Calculations on a Mo atom (in F6Mo; bonded to 6 F, and to O of the surface) of reacted MoF6 (split into F5MoO (with O from the slab, on Ga) and F (on Ga)) on hydroxylated β-Ga2O3(010), with 5.8 terminal OH and 5.8 bridging OH per nm² (coverage 0.73 per nm²) with PBEsol ΔSCF on r2SCAN+rVV10 geometries (remark: not checked against measurements; other products may be lower; less sure, as electrons probably drifted into a level that the hole pulls down; less sure for a transition metal in a compound) yield a ΔEB(Mo 3d5/2) relative to Mo bound to 6 F in MoF6(g) of -4.20 eV.

With PBEsol ΔSCF on r2SCAN+rVV10 geometries, we obtain for a C atom (bonded to 2 H, O and C) of intact adsorbed EtOH on clean amorphous Al2O3 surface (surface coverage 0.90 nm⁻²) (remark: not checked against measurements; one small patch, and a learned potential made the glass; at best metastable, as a reacted form is lower) a C 1s core-electron binding-energy shift referenced to the C with 2 H, O and C neighbours in gas-phase EtOH of 0.80 eV.